[r²SCAN+rVV10] monoclinic Ba4Bi5As2 (P2/m) (remark: metallic, and in good metals electrons carry most of the heat): B/G = 3.16, vl = 2.74 km s⁻¹, S-wave velocity VS = 1.29 km s⁻¹, mean sound speed = 1.45 km s⁻¹, Debye temperature = 132 K, amorphous limit of the lattice thermal conductivity = 0.28 W/(m K)
[DFT (r2SCAN)] orthorhombic Ba2Sr3Mg3 (Immm) (remark: metallic, and in good metals electrons carry most of the heat): B/G = 1.41, vl = 3.11 km s⁻¹, S-wave velocity VS = 1.87 km s⁻¹, mean sound speed = 2.07 km s⁻¹, Debye temperature = 176 K, amorphous limit of the lattice thermal conductivity = 0.31 W/(m K)
[DFT (r2SCAN)] tetragonal Pt6ZnBi (P4/mmm) (remark: metallic, and in good metals electrons carry most of the heat): B/G = 3.67, vl = 3.89 km s⁻¹, S-wave velocity VS = 1.74 km s⁻¹, mean sound speed = 1.96 km s⁻¹, Debye temperature = 231 K, amorphous limit of the lattice thermal conductivity = 0.64 W/(m K)
[r²SCAN+rVV10] rhombohedral Sr3Y3ScSe8 (R-3m) (remark: metallic, and in good metals electrons carry most of the heat): B/G = 1.61, vl = 4.66 km s⁻¹, S-wave velocity VS = 2.71 km s⁻¹, mean sound speed = 3.01 km s⁻¹, Debye temperature = 297 K, amorphous limit of the lattice thermal conductivity = 0.62 W/(m K)
[DFT (r2SCAN)] tetragonal La2RuRhP2O2 (P-4m2) (remark: metallic, and in good metals electrons carry most of the heat): B/G = 1.89, vl = 5.37 km s⁻¹, S-wave velocity VS = 2.99 km s⁻¹, mean sound speed = 3.33 km s⁻¹, Debye temperature = 383 K, amorphous limit of the lattice thermal conductivity = 0.94 W/(m K)
[DFT (r2SCAN)] trigonal PdHfF6 (P-31c): B/G = 1.54, vl = 3.28 km s⁻¹, S-wave velocity VS = 1.94 km s⁻¹, mean sound speed = 2.15 km s⁻¹, Debye temperature = 262 K, amorphous limit of the lattice thermal conductivity = 0.67 W/(m K)
[DFT (r2SCAN)] Zr2IrPt (Pmc21) (remark: metallic, and in good metals electrons carry most of the heat): B/G = 3.76, vl = 4.37 km s⁻¹, S-wave velocity VS = 1.94 km s⁻¹, mean sound speed = 2.18 km s⁻¹, Debye temperature = 245 K, amorphous limit of the lattice thermal conductivity = 0.65 W/(m K)
[DFT (r2SCAN)] hexagonal Ca3ZnAl3Si2 (P-62m) (remark: metallic, and in good metals electrons carry most of the heat): B/G = 1.41, vl = 6.53 km s⁻¹, S-wave velocity VS = 3.94 km s⁻¹, mean sound speed = 4.35 km s⁻¹, Debye temperature = 475 K, amorphous limit of the lattice thermal conductivity = 1.1 W/(m K)
[r²SCAN+U+rVV10] rhombohedral CoMn3O8 (R-3m): B/G = 1.55, vl = 5.62 km s⁻¹, S-wave velocity VS = 3.31 km s⁻¹, mean sound speed = 3.67 km s⁻¹, Debye temperature = 501 K, amorphous limit of the lattice thermal conductivity = 1.4 W/(m K)
[DFT (r2SCAN)] HfNbP (Pnma) (remark: metallic, and in good metals electrons carry most of the heat): B/G = 1.73, vl = 5.75 km s⁻¹, S-wave velocity VS = 3.28 km s⁻¹, mean sound speed = 3.65 km s⁻¹, Debye temperature = 425 K, amorphous limit of the lattice thermal conductivity = 1.0 W/(m K)
[DFT (r2SCAN)] tetragonal Sc5Ni4Ag (P4/mmm) (remark: metallic, and in good metals electrons carry most of the heat): B/G = 2.61, vl = 5.34 km s⁻¹, S-wave velocity VS = 2.69 km s⁻¹, mean sound speed = 3.01 km s⁻¹, Debye temperature = 353 K, amorphous limit of the lattice thermal conductivity = 0.92 W/(m K)
[r²SCAN+rVV10] tetragonal SrCa2GaN (P4/mmm) (remark: metallic, and in good metals electrons carry most of the heat): B/G = 1.42, vl = 5.35 km s⁻¹, S-wave velocity VS = 3.22 km s⁻¹, mean sound speed = 3.57 km s⁻¹, Debye temperature = 366 K, amorphous limit of the lattice thermal conductivity = 0.78 W/(m K)